InP [F-43m], O on P's site at the perfect screw dislocation, Burgers vector 1/2⟨110⟩, line along ⟨110⟩, core structure: glide set, reconstructed with a double period, one defect per 16.7 Å of line by r2SCAN -> nearest-neighbor distance of O at the dislocation core, charge state +1 2.12 angstrom, q_Löwdin(O) at the dislocation core, defect charge q = +1 -0.77 e, core-centre distance of the minimum-energy site, charge +1 0.7 angstrom, excess Voronoi volume of its most stable site in the clean dislocation core, for charge state +1 -3.9 %